amorphous Ga-Zn-O with Ga:Zn = 1:1, Zn atom (bonded to 4 O and 1 H; to 4 O without the defect; 1.78 Å from the defect) at an O vacancy holding one H (charge +1; as H on metal; the missing O was bonded to 1 Ga and 2 Zn; nearest metals Zn at 1.6 Å, Zn at 1.9 Å, Ga at 2.8 Å, Ga at 3.2 Å and Ga at 3.4 Å)
functional: DFT (r2SCAN)
remark: such values missed their lab check; a learned potential made the glass; includes a lasting rearrangement of the glass
⁶⁷Zn NQCC (C_Q): -16.7 MHz
asymmetry parameter of the nuclear quadrupole interaction: 0.50

amorphous Ga-Zn oxide (Ga:Zn = 1:5), Zn atom (bonded to 5 O; to 4 O without the defect; 3.74 Å from the defect) at interstitial H (charge -1; as a hydroxyl; nearest metals Zn at 2.4 Å, Ga at 2.4 Å, Zn at 2.5 Å, Zn at 2.7 Å and Zn at 2.7 Å)
functional: DFT (r2SCAN)
remark: such values missed their lab check; a learned potential made the glass; metals trap two of the electrons, and in HSE06 such forms are almost never as stable as charge +1; includes a lasting rearrangement of the glass
⁶⁷Zn NQCC (C_Q): 16.0 MHz
asymmetry parameter of the nuclear quadrupole interaction: 0.82

amorphous In-Zn oxide (In:Zn = 1:5), Zn atom (bonded to 4 O at 1.91 to 2.01 Å) (the higher in coupling of 2 such), defect-free, quenched sample 3
functional: HSE06 on r2SCAN geometries
remark: such values missed their lab check; a learned potential made the glass
⁶⁷Zn NQCC (C_Q): 19.1 MHz

amorphous indium gallium zinc oxide with an atomic ratio of In:Ga:Zn = 2:1:3, Zn atom (bonded to 5 O at 1.95 to 2.50 Å), quenched, defect-free, sample ID 4
functional: HSE06 on r2SCAN geometries
remark: such values missed their lab check; a learned potential made the glass
⁶⁷Zn NQCC (C_Q): 18.0 MHz